DFT results

| crystal | space group | functional | remark | result |
|---|---|---|---|---|
| Ag$_6$CaY | Pm-3, cubic | r2SCAN meta-GGA | - | calculated electronic band gap 0.0 eV |
| C$_4$H$_{16}$Cl$_6$N$_2$Sn | Pnnm, orthorhombic | r²SCAN+rVV10 | - | energy above the hull (EAH) 66 meV per atom; cohesion energy 3.62 eV atom⁻¹; density ρ 1.94 g/cm^3; DFT+SOC formation energy -0.549 eV atom⁻¹ |
| Ba$_3$O$_6$Ru | C2/m, monoclinic | r2SCAN meta-GGA | - | density ρ 6.06 g/cm^3 |
| BeCoO$_6$Si$_2$ | Ibam, orthorhombic | r²SCAN+U | - | Co 3d electron count per atom (filled states) 7.2; centre of gravity of the occupied Co 3d states with respect to the top of the valence band -2.39 eV; Si 3p electron count per atom (filled states) 0.9; centre of gravity of the occupied Si 3p states with respect to the top of the valence band -5.29 eV; O 2p electron count per atom (filled states) 5.2; centre of gravity of the occupied O 2p states with respect to the top of the valence band -3.56 eV |
| K2HfBr2Cl4 | C2/m | r²SCAN + SOC | - | magnitude of the valence-band spin splitting 0.00 meV; valence-band linear Rashba/Dresselhaus spin-splitting coefficient 0.00 eV Å; conduction-band split-off energy 0.30 eV; conduction-band spin splitting 0.00 meV; spin-splitting coefficient α$_{CB}$ 0.00 eV Å |
| Ba$_5$Sb$_2$ | C2/c, monoclinic | r²SCAN+rVV10 | - | hole effective mass along a direction 4° from [101] 1.0 m_e; hole effective mass along b 1.5 m_e; effective hole mass along a direction tilted 24° from the c axis 1.8 m_e |
| Ba$_2$F$_4$MoO$_3$ | Cc, monoclinic | HSE06 hybrid DFT | - | calculated electronic band gap 4.7 eV |
| C12H7CuN6O2 | P21 | r²SCAN+rVV10 | - | N 2p electron count per atom (filled states) 3.7; centre of gravity of the occupied N 2p states with respect to the top of the valence band -5.05 eV; H 1s electron count per atom (filled states) 0.6; centre of gravity of the occupied H 1s states with respect to the top of the valence band -6.62 eV |
| La4IrTe3 | Cmmm | r²SCAN+rVV10 | - | minimum lanthanum–iridium bond distance d$_{min}$ 2.90 Å; minimum lanthanum–tellurium bond distance d$_{min}$ 3.18 Å |
| Pd3Pt4Sb | I4/mmm | r2SCAN meta-GGA | - | minimum palladium–platinum bond distance d$_{min}$ 2.78 Å; minimum platinum–antimony bond distance d$_{min}$ 2.80 Å |
| FeHf$_3$Ni$_2$ | Cmmm, orthorhombic | r2SCAN meta-GGA | - | ΔH$_f$ -0.3 eV atom⁻¹ |
| Tl3Er2YSe6 | C2/m | HSE06 hybrid DFT | 4f levels left out | calculated direct gap E$_g$^dir 2.17 eV; calculated band-gap energy (incl. SOC) 1.55 eV; calculated smallest same-k valence-to-conduction gap with SOC 1.95 eV |